Simulation summary

With r²SCAN+rVV10, we obtain for an ordered CuGaTe$_{1.5}$Se$_{0.5}$(1 1 0) slab (space group C2, monoclinic) (terminated by Se over Ga, from the bulk band edges) an EA of 4.3 eV.
With r2SCAN, we obtain for a Sr$_{4}$Ga(CN$_{2}$)N$_{3}$(0 1 0) slab (space group P2$_{1}$/c, monoclinic) (terminated by a half-occupied layer of Sr over Sr, from the bulk band edges) an EA of 0.2 eV.